## GaN(000-1):H, neutral Be atom on Ga's site, H-covered to 0.75 monolayer, 1.05 nm² periodic surface cell
HSE06-D3(BJ)//r²SCAN+rVV10 results
remark: r2SCAN+rVV10 missed its lab check; its electronic state is in doubt; may include the trapping of the dopant's carrier; the polar slab has an unscreened field
total-energy difference E_2nd layer − E_6th layer: -1.46 eV
segregation energy from the sixth to the fourth atomic layer, negative if favourable: -0.62 eV

## GaN(000-1):H, neutral Sc atom on Ga's site, H-covered to 0.75 monolayer, 1.05 nm² periodic surface cell
ωB97M-V//r²SCAN+rVV10 results
remark: r2SCAN+rVV10 missed its lab check
total-energy difference E_2nd layer − E_6th layer: -0.01 eV
segregation energy from the sixth to the fourth atomic layer, negative if favourable: -0.12 eV

## GaAs(110) clean surface, neutral O atom on As's site, 1.35 nm² simulation cell
RPBE//r²SCAN+rVV10 results
remark: r2SCAN+rVV10 missed its lab check; includes a rearrangement of the surface; the dopant has lost some of that site's bonds
total-energy difference E_2nd layer − E_6th layer: -0.29 eV